{"compound": "tetragonal CdZnGeSe4", "space_group": "I-4, no. 82", "system": "+2.4% strain along the [100] axis, no transverse cell relaxation", "method": "PBEsol", "energy relative to the unstrained cell [meV/atom]": 2.715, "uniaxial stress, positive in tension [GPa]": 1.444}
{"compound": "orthorhombic GaO", "space_group": "Imm2, no. 44", "system": "under uniaxial strain of +1% in the [010] direction", "method": "r2SCAN", "energy relative to the unstrained cell [meV/atom]": 0.455, "uniaxial stress, positive in tension [GPa]": 0.949}
{"compound": "cubic Ag3SO4F", "space_group": "P-43m, no. 215", "system": "-3% strain along the [110] axis, no transverse cell relaxation", "method": "r2SCAN+D4", "energy relative to the unstrained cell [meV/atom]": 3.707, "uniaxial stress, positive in tension [GPa]": -3.031}
{"compound": "AlNbO4", "space_group": "Cmmm", "system": "+1% biaxial strain in the (100) plane", "method": "PBEsol", "energy relative to the unstrained cell [meV/atom]": 3.573, "mean in-plane stress, positive in tension [GPa]": 5.604}
{"compound": "bromellite (BeO)", "system": "ε_biax = -2% in the (10-10) plane", "method": "MS-B86bl", "energy relative to the unstrained cell [meV/atom]": 9.094, "mean in-plane stress, positive in tension [GPa]": -10.37}
{"compound": "orthorhombic Sc2S2Se", "space_group": "Immm, no. 71", "system": "under uniaxial strain of +1% in the [001] direction", "method": "PBEsol", "energy relative to the unstrained cell [meV/atom]": 0.367, "uniaxial stress, positive in tension [GPa]": 0.643}
{"compound": "trigonal ordered Ge0.75Si0.25", "space_group": "P3m1, no. 156", "system": "(0001) biaxial strain, ε∥ = +2%, ε⊥ = 0", "method": "PET-OMat-S (machine-learned potential)", "energy relative to the unstrained cell [meV/atom]": 9.195, "mean in-plane stress, positive in tension [GPa]": 3.062}
{"compound": "rhombohedral CdZn3Se2Te2", "space_group": "R3m, no. 160", "system": "under uniaxial strain of +0.75% in the [11-20] direction", "method": "WC", "energy relative to the unstrained cell [meV/atom]": 0.214, "uniaxial stress, positive in tension [GPa]": 0.351}
{"compound": "orthorhombic AgAuSn8", "space_group": "C222, no. 21", "system": "ε_biax = +2% in the (100) plane", "method": "PET-OMat-S (machine-learned potential)", "energy relative to the unstrained cell [meV/atom]": 3.500, "mean in-plane stress, positive in tension [GPa]": 0.928}
{"compound": "SrCaLa4In2N2", "space_group": "I4/mmm", "system": "+3.6% uniaxial strain along [110]", "method": "PBEsol", "energy relative to the unstrained cell [meV/atom]": 10.59, "uniaxial stress, positive in tension [GPa]": 3.577}
{"compound": "rocksaline MgMoN2", "system": "ε_biax = -4.5% in the (10-10) plane", "method": "rSCAN", "energy relative to the unstrained cell [meV/atom]": 81.95, "mean in-plane stress, positive in tension [GPa]": -32.62}
{"compound": "monoclinic W2SnS3Se3", "space_group": "Cm, no. 8", "system": "ε_biax = -0.8% in the (001) plane", "method": "r2SCAN+D3(BJ)", "energy relative to the unstrained cell [meV/atom]": 1.726, "mean in-plane stress, positive in tension [GPa]": -1.664}